DFT results

Task: estimate the r²SCAN+rVV10 result for a C atom (bonded to 2 O and C, and to O of the surface) of intact adsorbed acetic acid on C-type (bixbyite) In₂O₃(111) without adsorbates (at a coverage of 0.56/nm²) (remark: at best metastable, as a reacted form is lower).
Answer: shortest C–O bond length 1.36 angstrom, longest C–O bond length 1.40 angstrom, C–C bond length 1.51 angstrom, carbon–oxygen bond distance to the surface 1.49 angstrom and height h above the top non-H atom of the adsorbate-free slab 1.3 angstrom

Task: estimate the ωB97M-V//ωB97X-D3(BJ) result for the gas-phase protolysis Al(CH3)2(NH2) + NH3 → Al(CH3)(NH2)2 + CH4 (remark: this method missed its lab check on activation energies).
Answer: 298 K activation enthalpy for the singlet channel measured from the separated-reactant asymptote 38.3 kJ mol⁻¹

Q: What does ωB97X-D3(BJ) give for the gas-phase protolysis RhCl3 + HBr → RhBrCl2 + HCl?
A: The H–Br interatomic distance for the bond undergoing reaction in the second reactant is 1.42 angstrom and the MBO(H–Br) for the reacting bond in the second reactant is 0.99.

Q: What does r²SCAN give for vacancy-mediated migration of iridium in cubic NbC in Fm-3m (replacing carbon, with a carbon-site vacancy as its partner) (remark: not checked against measurements)?
A: The vacancy–solute binding energy, positive for attraction is 0.00 eV.

Q: What does RPBE on rescaled r²SCAN geometries give for the V_Mo–He complex in cubic Mo₃Al in Pm-3n (V_Mo-trapped He, 10 Mo/4 Al coordination, V_Mo formation counted, referenced to He(g) and pure Mo) (remark: not checked against measurements)?
A: The energy of solution ΔE_sol (ZPE not included) is 4.64 eV and the solution energy E_sol with r²SCAN ZPE is 4.72 eV.

Task: estimate the TASK on r²SCAN geometries result for rutile GeO2 (P42/mnm) with Si on 2.08% of the Ge sites (7.5×10²⁰ cm⁻³) (periodic array of neutral dopants, at the undoped r2SCAN lattice, no spin-orbit coupling) (remark: not checked against measurements).
Answer: dopant-induced VB edge shift (host-core reference) 0.015 eV, remaining spectral weight at the top of the valence band 99 %, proportion of the VBM wavefunction residing on Si 0.0 %, ΔEC on doping (host-core aligned) 0.018 eV, CBM spectral weight 100 % and Si contribution to the conduction band minimum 0.5 %

Task: estimate the PBEsol on rescaled r²SCAN geometries result for a freestanding (10-11) thin film (t = 0.41 nm) of hexagonal VSi₂ in P6₂22 (9-layer slab, Si-terminated on both sides, outermost Si–Si interlayer spacing 0.60 Å before relaxation, transport along [1-210] at 300 K) (remark: not checked against measurements; very sensitive to the Fermi level).
Answer: G_ball/W 1.84 G₀/nm, G_ballistic/A 0.350 ×10¹⁵ S/m², ballistic conductance per unit area normalised by its bulk value 0.814, conductivity ratio σ/σ_bulk assuming equal, constant relaxation times 0.892 and percentage of ballistic conductance carried by majority-spin electrons 50 %

Q: What does DD-PBE0 on HSE06 geometries give for chromium substituting for hafnium in HfZrO₄ in Pc (polar orthorhombic phase, Hf and Zr in alternate (001) planes, charge -2, spin 2, about C1 symmetry, nucleus: Hf with 7 O at 2.04 to 2.29 Å, 3.69 Å from the atom with the most spin)?
A: The net spin within the atom's Voronoi cell is 0.005 electrons.

Task: estimate the PBEsol result for monoclinic HfO₂ (P21/c) with compensating vacancies on 3.12% of the O sites and 12.5 cat.% Y successively filling adjacent cation planes perpendicular to the b axis of the polar phase (Hf₂₈Y₄O₆₂ supercell, cell shape and volume relaxed to zero stress) (remark: not checked against measurements).
Answer: energy difference from the polar Pca2_1 phase, E − E(Pca2_1) -27.8 meV per formula unit

Q: What does ωB97M-V/SMD//B3LYP-D4 give for the third transition state of the In-As cleavage reaction in the aqueous etching of InAs by HF (modeled with the In(OH)₂(H₂O)-AsH₂ cluster) (2 further explicit waters, etchant at 1 mol/L, a path on which the metal first binds the new group; at this point: In-As breaks)?
A: The In(central)–As(leaving) Wiberg index is 0.11, the intrinsic atomic orbital (IAO) charge on the In center is 1.59 e and the intrinsic atomic orbital (IAO) charge of the departing arsenic is 0.15 e.

Task: estimate the ωB97M-V//ωB97X-D3(BJ) result for the reactant complex of the gas-phase ligand exchange SiH(CH3)2(N(CH3)2) + AlH3 → SiH2(CH3)(N(CH3)2) + AlH2(CH3) (singlet) (remark: not checked against measurements).
Answer: relative enthalpy ΔH at 298 K (isolated reactants taken as zero) -125.1 kJ mol⁻¹

Task: estimate the RPBE on r²SCAN geometries result for Be_Nb in a-NbN (mean of the per-site values) (remark: not checked against measurements; a learned potential made the glass; some hops end in hardly any well; sites were chosen for an easy hop of the host's atom).
Answer: migration energy for exchange with a neighbouring Nb vacancy 0.79 eV